DFT results

Formula	Space group	Case	Method	Remark	Substitution energy [eV]
YCoSi	P4/nmm	Hf substituting for Y, 1 in 8	DFT (LDA)	doubtful: it includes the strain energy of another functional's geometry	0.24
Pd₃In	Pm3̄m	Mo on the In site (MoIn), 1/8 substitution	AM05	doubtful: it includes the strain energy of another functional's geometry	0.62
MgPb₂Sn₂S₅	R3m	As on the S site (AsS) (site 3 of 5), 1/15 substitution	PET-MAD-S 1.6 (machine-learned potential)	-	1.56
Al₃BP₃As	Pmm2	Sb on the As site (SbAs), 1/4 substitution	vdW-DF3-opt1	doubtful: it includes the strain energy of another functional's geometry	1.34
ZrIr₅P	P4/mmm	Hf on the Zr site (HfZr), 1/4 substitution	MACE-MPA-0 (machine-learned potential)	-	-0.44
CuHfP₂	P4/nmm	Co on the Cu site (CoCu), 1/8 substitution	DFT-r2SCAN	-	-0.44
Zr2Ti2NbN5	R-3m	W substituting for Nb, 1 in 4	PET-MAD-S 1.6 (machine-learned potential)	-	2.65
NaGaGeO₄	I4̄	Cd on the Ga site (CdGa), 1/5 substitution	DFT-PBEsol	-	4.52